DFT results

With DFT (r2SCAN), we obtain for an O atom (bonded to 2 In and 1 Ga; 2.93 Å from the defect) at an O vacancy (charge 0; the missing O was bonded to 2 In and 2 Ga; nearest metals In at 1.6 Å, Ga at 2.0 Å, Ga at 2.4 Å, In at 2.6 Å and Zn at 2.9 Å) in InGaZnO4 in the amorphous phase (remark: such values missed their lab check; a learned potential made the glass) a C_Q(¹⁷O) of 4.18 MHz and a η_Q of 0.50.